Calculations on tungsten on the tantalum site (WTa) (site 2 of 2) in Ru6NbTa2Ti3 [P4mm] (on 1 of 4 sublattice sites) with SCAN yield a density of states within about 0.4 eV of the Fermi level of 0.763 states/eV per atom.
With HSE06, we obtain for aluminum on the germanium site (AlGe) in Ru2HfGe [Fm-3m] (on 1 of 8 sublattice sites) a density of states within about 0.4 eV of the Fermi level of 0.099 states/eV per atom.
With HSE06, we obtain for platinum on the nickel site (PtNi) in Ni6ScSi6 [P6/mmm] (x_Pt = 16.7%) a density of states within about 0.4 eV of the Fermi level of 0.281 states/eV per atom.
Calculations on Re substituting for Mn in MnAl12 [Im-3] (1 in 4) with r2SCAN yield a density of states within about 0.4 eV of the Fermi level of 0.267 states/eV per atom.
With r2SCAN, we obtain for vanadium on the tantalum site in Pt2TaSe6 [P-3m1] (on 1 of 4 sublattice sites) a density of states within about 0.4 eV of the Fermi level of 0.203 states/eV per atom, a spin polarisation near the Fermi level of 19.60 %, a net spin moment of the cell of 2.899 μB and a largest spin moment on one atom of 2.245 μB.
With r²SCAN+SOC, we obtain for germanium on the silicon site (Ge_Si) (next to 4 Si, 7 Ti and 1 V) in VTi7Si8 [Pmmm] (on 1 of 16 sublattice sites) a density of states within about 0.4 eV of the Fermi level of 0.581 states/eV per atom.
With r2SCAN, we obtain for a neutral vacant zinc site (VZn) (site 1 of 4) in Zn8Ca3Sr [P3m1] (36-atom simulation cell) a density of states within about 0.4 eV of the Fermi level of 0.467 states/eV per atom.
With vdW-DF2, we obtain for Pd4MgBa2Sb3 [P-4m2] a density of states within about 0.4 eV of the Fermi level of 0.479 states/eV per atom.
With SOGGA, we obtain for a neutral selenium antisite on the tellurium site (SeTe) in MnCuSeTe [Cm] (32-atom simulation cell) a density of states within about 0.4 eV of the Fermi level of 0.522 states/eV per atom, a spin polarisation near the Fermi level of -0.92 %, a net spin moment of the cell of 0.439 μB and a largest spin moment on one atom of 3.963 μB.
Calculations on Si substituting for Al in LaNiAl [P21/c] (1 in 8) with LDA yield a density of states within about 0.4 eV of the Fermi level of 0.622 states/eV per atom.
With PBEsol, we obtain for a neutral palladium antisite on the copper site (PdCu) in CuPdSc [Cmcm] (36-atom simulation cell) a density of states within about 0.4 eV of the Fermi level of 0.627 states/eV per atom.
With rev-vdW-DF2, we obtain for AuSb3Se3 [P2_1/m] a density of states within about 0.4 eV of the Fermi level of 0.361 states/eV per atom.
Calculations on Zr2Sn2FeNi [P4212] with PBEsol yield a density of states within about 0.4 eV of the Fermi level of 0.822 states/eV per atom.
Calculations on rubidium on the strontium site (RbSr) (site 2 of 3) in FeMn2Sr3O9 [P3m1] (on 1 of 9 sublattice sites) with optB88-vdW yield a density of states within about 0.4 eV of the Fermi level of 0.298 states/eV per atom, a spin polarisation near the Fermi level of 11.57 %, a net spin moment of the cell of 11 μB and a largest spin moment on one atom of 2.749 μB.
With GAM, we obtain for a neutral S vacancy (site 2 of 2) in La4PtSeS2 [P2/m] (32-atom cell) a density of states within about 0.4 eV of the Fermi level of 1.289 states/eV per atom.
Calculations on carbon on the nitrogen site (CN) (site 6 of 7) in TiZr5HfN7 [Cm] (on 1 of 21 sublattice sites) with PBEsol yield a density of states within about 0.4 eV of the Fermi level of 0.329 states/eV per atom.
With HSE12+SOC, we obtain for lead on the iridium site (PbIr) in IrTi3O [Cmcm] (on 1 of 6 sublattice sites) a density of states within about 0.4 eV of the Fermi level of 0.395 states/eV per atom.
With r²SCAN+D3(BJ), we obtain for the neutral iridium self-interstitial (Ir_i) in Ir4TiLa2Ge3 [P-4m2] (30-atom simulation cell) a density of states within about 0.4 eV of the Fermi level of 0.517 states/eV per atom.
With vdW-DF3-opt1, we obtain for neutral carbon in an interstitial position (C_i) in TiHf2Ge2 [P4/mbm] (30-atom simulation cell) a density of states within about 0.4 eV of the Fermi level of 0.658 states/eV per atom.
With r2SCAN, we obtain for copper on the palladium site (CuPd) in Zn4PdIr2 [I4/mmm] (on 1 of 4 sublattice sites) a density of states within about 0.4 eV of the Fermi level of 0.247 states/eV per atom.
With PBEsol, we obtain for Ni2TiSi2 [I4/mmm] a density of states within about 0.4 eV of the Fermi level of 0.681 states/eV per atom.
Calculations on lutetium on the magnesium site (LuMg) in AlB2-type MgB2 [P6/mmm] (on 1 of 24 sublattice sites) with r2SCAN yield a density of states within about 0.4 eV of the Fermi level of 0.208 states/eV per atom.
With PBEsol, we obtain for a neutral vacant strontium site (VSr) in ScLa3Sr3Se8 [R-3m] (30-atom simulation cell) a density of states within about 0.4 eV of the Fermi level of 0.274 states/eV per atom.
Calculations on a neutral Ta-on-Ir antisite in TaIrCo6 [P4/mmm] (32-atom cell) with EV93 yield a density of states within about 0.4 eV of the Fermi level of 1.119 states/eV per atom, a spin polarisation near the Fermi level of -33.94 %, a net spin moment of the cell of 25.31 μB and a largest spin moment on one atom of 1.298 μB.